Simulation summary

At the r2SCAN+rVV10 level, the band of the O-H stretch of weakly hydrogen-bonded OH bonded to Si (one mode per cell) at the reacting site after the step O-H* + Ru(EtCp)(dmpd) → O-Ru(dmpd)* + EtCpH (dmpd = 2,4-dimethylpentadienyl) on α-cristobalite SiO2(101) with 4.9 single silanols per nm² (1.6 nm² cell) (remark: such values missed their lab check in r2SCAN+rVV10; the product may have lower forms; rough for a hydrogen-bonded group) shows a Morse estimate of the anharmonic vibrational wave number of 3156 cm-1.